Crystal & Space group & Functional & Average unscreened plasma frequency [eV] \\
\hline
Hg₂AsF₆ & I4/mmm, no. 139 & r2SCAN+rVV10, from the Fermi surface & 2.20 \\
hafnium telluride (Hf₂Te₃) & R-3, no. 148 & r2SCAN+rVV10, from the Fermi surface & 2.70 \\
calcium lutetium hafnium nitride (CaLuHf₂N₄) & Imma, no. 74 & r2SCAN, from the Fermi surface & 4.98 \\
Sr₁₄Ge₁₁N₆ & Pmmn, no. 59 & r2SCAN+rVV10, from the Fermi surface & 1.90 \\
Sn₂OF₅ & C2, no. 5 & r2SCAN, from the Fermi surface & 3.37 \\
Po3Se4 & C2/c & r2SCAN+rVV10, from the Fermi surface & 3.70 \\
Ba2TaNb4O9 & P4/mmm & r2SCAN, from the Fermi surface & 3.06 \\
WRe2Al & Fm-3m & r2SCAN, from the Fermi surface & 5.48 \\
sodium tin arsenide (NaSn₂As₂) & R-3m, no. 166 & r2SCAN+rVV10, from the Fermi surface & 2.75 \\
Rb₄Bi₄O₁₁F & I4/mmm, no. 139 & r2SCAN+rVV10, from the Fermi surface & 2.97 \\
rubidium lithium mercury fluoride (Rb₂LiHgF₆) & Fm-3m, no. 225 & r2SCAN, from the Fermi surface & 1.04 \\
lithium tungsten telluride (LiW₃Te₃) & P6₃/m, no. 176 & r2SCAN+rVV10, from the Fermi surface & 1.78 \\
Li3Sn3S8 & R-3m & r2SCAN+rVV10, from the Fermi surface & 1.02 \\
KBaBiCdO6 & F-43m & r2SCAN+rVV10, from the Fermi surface & 2.16 \\
L12 TiPt₃ & - & r2SCAN, from the Fermi surface & 2.52 \\
G-phase Ti₆Ni₁₆Ge₇ & - & r2SCAN, from the Fermi surface & 1.96 \\
titanium niobium sulfide (TiNbS) & P4/nmm, no. 129 & r2SCAN, from the Fermi surface & 4.00 \\
yttrium zirconium nitride (YZrN₂) & R-3m, no. 166 & r2SCAN, from the Fermi surface & 6.08 \\
Po₂Te₃ & R-3m, no. 166 & r2SCAN+rVV10, from the Fermi surface & 10.43 \\
Ti₆Si₂B & P-62m, no. 189 & r2SCAN, from the Fermi surface & 2.99 \\
lithium hafnium nitride (LiHf₃N₄) & Pm-3m, no. 221 & r2SCAN, from the Fermi surface & 5.35 \\
Na₇CN₂ & C2/m, no. 12 & r2SCAN, from the Fermi surface & 3.86 \\
Ag3Au3In & R3 & r2SCAN, from the Fermi surface & 7.60 \\
erbium silicide (Er₅Si₃) & P6₃/mcm, no. 193 & r2SCAN+rVV10, from the Fermi surface & 1.89 \\